Computed values

With r2SCAN+rVV10, we obtain for HgCd7Te8 (F-43m) a ΔH_f of -0.47 eV atom⁻¹. Experiment gives MgFe2O4 (Fd-3m) a formation enthalpy of -1438 kJ/mol (298 K). With r2SCAN+U, we obtain for MgFe2O4 (Imma) a ΔH_f of -2.11 eV atom⁻¹. With r2SCAN+rVV10, we obtain for ZnCu3Mg2 (P-3m1) a ΔH_f of -0.06 eV atom⁻¹. With HSEsol, we obtain for Ga15InCu16Te16S16 (P1) a ΔH_f of -0.54 eV atom⁻¹. Calculations on AuHf15Ge16 (Cm) (nonmagnetic calculation) with r2SCAN yield a ΔH_f of -0.59 eV atom⁻¹. As measured, Ti2O3 (R-3c) has a formation enthalpy of -1520.8 kJ/mol (s-A (low-temperature), 298 K). Calculations on corundum-type Ti2O3 (R-3c) with r2SCAN yield a ΔH_f of -3.16 eV atom⁻¹. Calculations on Mn6CrGe6 (P6/mmm) with r2SCAN yield a ΔH_f of -0.09 eV atom⁻¹. Calculations on Sn2RuMg (Fm-3m) with r2SCAN yield a ΔH_f of 0.09 eV atom⁻¹. Calculations on MgY2Te4 (Imma) with r2SCAN+rVV10 yield a ΔH_f of -1.45 eV atom⁻¹. With r2SCAN+rVV10, we obtain for Bi2Ge2Se5 (P-3m1) a ΔH_f of -0.31 eV atom⁻¹. As measured, MoZnO4 (P-1) has a formation enthalpy of -1139.7 kJ/mol, or -1.9687 eV/atom. With r2SCAN, we obtain for triclinic MoZnO4 a ΔH_f of -1.98 eV atom⁻¹. With r2SCAN+rVV10, we obtain for CoLa2 (C2/m) a ΔH_f of 0.02 eV atom⁻¹.